Simulation summary

With Meep, on r2SCAN, we obtain for Ga9Pd2Dy3 (Immm, #71) an ER of the wire-grid polarizer (WGP) at 193 nm of 16.1 dB and a wire grid polarizer transmission (193 nm) of 31 %.
With Meep, on r2SCAN+rVV10 with the gap of HSE06, we obtain for AlBa3Sb3 (Cmce, #64) an ER of the wire-grid polarizer (WGP) at 193 nm of 12.9 dB and a wire grid polarizer transmission (193 nm) of 27 %.
With Meep, on r2SCAN, we obtain for Ga2BaH2 (P-3m1, #164) an ER of the wire-grid polarizer (WGP) at 193 nm of 11.5 dB and a wire grid polarizer transmission (193 nm) of 25 %.
Calculations on Zn3CoSc4 (Im-3m, #229) (gap: HSE06, wavelength: 193, period: 100, width: 30, height: 150) with Meep, on r2SCAN yield an ER of the wire-grid polarizer (WGP) at 193 nm of 21.8 dB and a wire grid polarizer transmission (193 nm) of 31 %.
With Meep, on PBEsol, we obtain for In2Cu2La (C2/m, #12) (gap: HSE06, wavelength: 193, period: 100, width: 30, height: 150) an ER of the wire-grid polarizer (WGP) at 193 nm of 10.3 dB and a wire grid polarizer transmission (193 nm) of 26 %.
Calculations on vanadium(III) sulfate (P2_1/c, #14) with Meep, on r2SCAN+U with the gap of HSE06 yield an ER of the wire-grid polarizer (WGP) at 193 nm of 6.4 dB and a wire grid polarizer transmission (193 nm) of 65 %.
With Meep, on r2SCAN+rVV10, we obtain for NiHf2As (P2_1/m, #11) an ER of the wire-grid polarizer (WGP) at 193 nm of 25.4 dB and a wire grid polarizer transmission (193 nm) of 30 %.
With Meep, on r2SCAN, we obtain for BiZnMg14 (P-6m2, #187) an ER of the wire-grid polarizer (WGP) at 193 nm of -2.4 dB and a wire grid polarizer transmission (193 nm) of 28 %.
Calculations on Pb4Tm10C3 (I4/mmm, #139) with Meep, on r2SCAN yield an ER of the wire-grid polarizer (WGP) at 193 nm of 11.4 dB and a wire grid polarizer transmission (193 nm) of 27 %.
With Meep, on r2SCAN with the gap of HSE06, we obtain for VZn2O4 (Imma, #74) an ER of the wire-grid polarizer (WGP) at 193 nm of 17.7 dB and a wire grid polarizer transmission (193 nm) of 41 %.
Calculations on BiRhSe (P213) with Meep, on r2SCAN+rVV10 with the gap of HSE06 yield an ER of the wire-grid polarizer (WGP) at 193 nm of 13.4 dB and a wire grid polarizer transmission (193 nm) of 26 %.
Calculations on Ir3Ni (I4/mmm, #139) with Meep, on r2SCAN+rVV10 yield an ER of the wire-grid polarizer (WGP) at 193 nm of 10.9 dB and a wire grid polarizer transmission (193 nm) of 27 %.